Simulation summary

Within PBEsol+DMFT, FePt2Ni (space group P4/mmm) (-0.75% uniaxial strain along [001]) is found to have a calculated band gap of 0.00 eV.